gaseous Al(vinyl)2 (name: divinylaluminium) was studied in ωB97X-D3(BJ), where its Al-C distance (center to ligand) equals 1.958 Å and its C-Al-C angle equals 119 degrees. Within PBEsol ΔSCF on r2SCAN+rVV10 geometries, a surface Hf atom (bonded to 6 O, and to O of the adsorbate; 1.8 Å below the adsorbate-free surface's top heavy atom; one of 2 alike) beside the adsorbed product of the step OH* + CF3COOH → O2CCF3* + H2O on hydroxylated monoclinic HfO2(-111), with 2.3 terminal OH and 2.3 bridging OH per nm² (coverage 0.76 per nm²) (remark: its lab check passed, but had no case like this; the product may have lower forms; less sure for a transition metal in a compound) is found to have a core-level Hf 4f7/2 binding-energy shift (relative to the substrate's own line) of 0.11 eV.